Compound	System	Method	Remark	Result
amorphous indium gallium oxide with an atomic In:Ga ratio of 1:2	O atom (bonded to 3 Ga; 3.20 Å from the defect) at interstitial H (charge +1; as a hydroxyl; nearest metals Ga at 2.4 Å, Ga at 2.5 Å, In at 2.6 Å, In at 2.9 Å and In at 3.1 Å)	HSE06 on r2SCAN geometries	such values missed their lab check; a learned potential made the glass	oxygen-17 quadrupolar coupling C_Q 6.48 MHz
amorphous InGaZnO₄ with a low mass density of 5.53 g cm⁻³	O atom (neighbours Ga at 1.85 Å (which has 4 O), In at 2.11 Å (4 O), In at 2.12 Å (5 O); 3.86 Å from the defect) at an O vacancy holding one H (charge +1; as H on metal; the missing O was bonded to 2 In and 1 Ga; nearest metals In at 2.0 Å, In at 2.2 Å, Ga at 2.9 Å, Ga at 3.1 Å and Zn at 3.2 Å)	HSE06 on r2SCAN geometries	such values missed their lab check; a learned potential made the glass	oxygen-17 quadrupolar coupling C_Q 4.42 MHz; quadrupolar asymmetry parameter ηQ 0.41
amorphous indium gallium zinc oxide with an atomic ratio of In:Ga:Zn = 4:2:3	O atom (bonded to 3 In; to 4 In without the defect; 2.96 Å from the defect) at an O vacancy holding one H (charge +1; as H on metal; the missing O was bonded to 3 In; nearest metals In at 2.0 Å, In at 2.5 Å, Zn at 2.8 Å, In at 2.9 Å and In at 3.3 Å)	LAK on r2SCAN geometries	such values missed their lab check; a learned potential made the glass	oxygen-17 quadrupolar coupling C_Q -2.97 MHz
amorphous In-Ga-Zn oxide (In:Ga:Zn = 1:1:2)	O atom (bonded to 1 In, 1 Ga and 1 Zn; 2.49 Å from the defect) at an O vacancy holding one H (charge +1; as H on metal; the missing O was bonded to 1 In, 1 Ga and 1 Zn; nearest metals Ga at 1.6 Å, In at 2.1 Å, Zn at 2.4 Å, Zn at 3.2 Å and Zn at 3.3 Å)	DFT (r2SCAN)	such values missed their lab check; a learned potential made the glass	oxygen-17 quadrupolar coupling C_Q 5.58 MHz; quadrupolar asymmetry parameter ηQ 0.45
amorphous indium gallium zinc oxide with an atomic ratio of In:Ga:Zn = 2:1:1	O atom (bonded to 3 In; 2.85 Å from the defect) at an O vacancy holding one H (charge +1; as H on metal; the missing O was bonded to 3 In and 1 Zn; nearest metals Zn at 1.9 Å, In at 2.2 Å, In at 2.4 Å, In at 2.6 Å and In at 3.5 Å)	LAK on r2SCAN geometries	such values missed their lab check; a learned potential made the glass	oxygen-17 quadrupolar coupling C_Q 4.51 MHz
amorphous indium gallium zinc oxide with an atomic ratio of In:Ga:Zn = 3:1:2	O atom (bonded to 1 In, 1 Ga and 1 Zn; to 1 In, 2 Ga and 1 Zn without the defect; 2.74 Å from the defect) at an O vacancy (charge +2; the missing O was bonded to 2 In and 1 Zn; nearest metals Zn at 2.0 Å, In at 2.3 Å, In at 2.6 Å, Ga at 3.2 Å and Zn at 3.3 Å)	DFT (r2SCAN)	such values missed their lab check; a learned potential made the glass	oxygen-17 quadrupolar coupling C_Q 4.16 MHz; quadrupolar asymmetry parameter ηQ 0.52
amorphous In-Ga-Zn oxide (In:Ga:Zn = 1:2:1)	O atom (neighbours Ga at 1.89 Å (which has 4 O), Ga at 1.93 Å (5 O), Zn at 2.15 Å (4 O), Zn at 2.22 Å (4 O); 2.39 Å from the defect) at interstitial H (charge -1; as H on metal; nearest metals Ga at 1.6 Å, Zn at 2.1 Å, Ga at 2.7 Å, Ga at 3.1 Å and Ga at 3.2 Å)	DFT (r2SCAN)	such values missed their lab check; a learned potential made the glass; usually not the lowest form at this charge; includes a lasting rearrangement of the glass	oxygen-17 quadrupolar coupling C_Q 2.66 MHz; quadrupolar asymmetry parameter ηQ 0.81
amorphous indium gallium oxide with an atomic In:Ga ratio of 3:1	O atom (bonded to 2 In and 1 Ga; 3.19 Å from the defect) at an O vacancy holding one H (charge +1; as H on metal; the missing O was bonded to 3 In and 1 Ga; nearest metals In at 2.1 Å, In at 2.4 Å, In at 2.5 Å, Ga at 3.2 Å and Ga at 3.4 Å)	DFT (r2SCAN)	such values missed their lab check; a learned potential made the glass; includes a lasting rearrangement of the glass	oxygen-17 quadrupolar coupling C_Q 5.08 MHz; quadrupolar asymmetry parameter ηQ 0.83
amorphous In-Zn oxide (In:Zn = 5:1)	O atom (of a hydroxyl; neighbours In at 2.20 Å (which has 6 O), In at 2.23 Å (6 O), In at 2.29 Å (6 O); H at 0.995 Å; 1.0 Å from the defect) at interstitial H (charge +1; as a hydroxyl; nearest metals In at 2.6 Å, In at 2.7 Å, In at 2.7 Å, In at 2.8 Å and In at 3.0 Å)	HSE06 on r2SCAN geometries	such values missed their lab check; a learned potential made the glass	oxygen-17 quadrupolar coupling C_Q -4.15 MHz; quadrupolar asymmetry parameter ηQ 0.63
amorphous Ga-Zn oxide (Ga:Zn = 1:1)	O atom (bonded to 2 Ga and 1 Zn; 3.82 Å from the defect) at interstitial H (charge -1; as a hydroxyl; nearest metals Ga at 2.4 Å, Zn at 2.4 Å, Ga at 2.7 Å, Ga at 2.8 Å and Ga at 2.8 Å)	LAK on r2SCAN geometries	such values missed their lab check; a learned potential made the glass; metals trap two of the electrons, and in HSE06 such forms are almost never as stable as charge +1; includes a lasting rearrangement of the glass	oxygen-17 quadrupolar coupling C_Q 3.69 MHz
amorphous indium gallium zinc oxide with an atomic ratio of In:Ga:Zn = 1:1:4	O atom (of a hydroxyl; neighbours Zn at 2.03 Å (which has 4 O), Zn at 2.05 Å (4 O), Zn at 2.10 Å (4 O); H at 1.003 Å; 1.0 Å from the defect) at interstitial H (charge -1; as a hydroxyl; nearest metals Zn at 2.5 Å, Zn at 2.5 Å, Zn at 2.5 Å, Zn at 2.6 Å and Zn at 3.1 Å)	LAK on r2SCAN geometries	such values missed their lab check; a learned potential made the glass; metals trap two of the electrons, and in HSE06 such forms are almost never as stable as charge +1	oxygen-17 quadrupolar coupling C_Q -4.29 MHz; quadrupolar asymmetry parameter ηQ 0.42
amorphous Ga-Zn oxide (Ga:Zn = 1:5)	O atom (bonded to 4 Zn; 2.64 Å from the defect) at an O vacancy holding one H (charge +1; as H on metal; the missing O was bonded to 4 Zn; nearest metals Zn at 1.7 Å, Zn at 2.1 Å, Zn at 2.8 Å, Zn at 3.2 Å and Zn at 3.6 Å)	HSE06 on r2SCAN geometries	such values missed their lab check; a learned potential made the glass; includes a lasting rearrangement of the glass	oxygen-17 quadrupolar coupling C_Q 1.79 MHz
amorphous indium gallium zinc oxide with an atomic ratio of In:Ga:Zn = 2:2:1	O atom (bonded to 1 In, 1 Ga and 1 Zn at 1.80 to 2.05 Å), quenched structure 3, no defects	DFT (r2SCAN)	such values missed their lab check; a learned potential made the glass	oxygen-17 quadrupolar coupling C_Q 5.41 MHz; quadrupolar asymmetry parameter ηQ 0.32
amorphous gallium zinc oxide with an atomic Ga:Zn ratio of 1:2	O atom (bonded to 1 Ga and 2 Zn; 3.21 Å from the defect) at an O vacancy (charge +2; the missing O was bonded to 4 Zn; nearest metals Zn at 2.1 Å, Zn at 2.4 Å, Zn at 2.5 Å, Zn at 2.9 Å and Ga at 3.0 Å)	LAK on r2SCAN geometries	such values missed their lab check; a learned potential made the glass; includes a lasting rearrangement of the glass	oxygen-17 quadrupolar coupling C_Q 4.65 MHz
amorphous indium gallium zinc oxide with an atomic ratio of In:Ga:Zn = 5:1:6	O atom (bonded to 2 In and 2 Zn; 3.08 Å from the defect) at interstitial H (charge +1; as a hydroxyl; nearest metals Zn at 2.2 Å, Zn at 2.5 Å, In at 2.6 Å, In at 2.7 Å and Ga at 2.9 Å)	LAK on r2SCAN geometries	such values missed their lab check; a learned potential made the glass	oxygen-17 quadrupolar coupling C_Q 3.29 MHz
amorphous In-Zn oxide (In:Zn = 1:3)	O atom (bonded to 1 In and 3 Zn; 2.84 Å from the defect) at an O vacancy holding one H (charge +1; as H on metal; the missing O was bonded to 1 In and 3 Zn; nearest metals Zn at 1.7 Å, In at 2.1 Å, Zn at 2.2 Å, Zn at 2.5 Å and Zn at 3.1 Å)	DFT (r2SCAN)	such values missed their lab check; a learned potential made the glass	oxygen-17 quadrupolar coupling C_Q 2.89 MHz; quadrupolar asymmetry parameter ηQ 0.22